compound & symmetry & functional & remark & calculated band gap [eV] \\
\hline
CsSmZnTe3 & Cmcm & HSE06 & 4f levels left out & 2.08 \\
BaPdS2 & Cmcm & HSE06 & - & 1.18 \\
Na3InCl6 & Cmcm & HSE06 & - & 4.96 \\
CuMg2BSe4 & Pc & HSE06 & - & 2.81 \\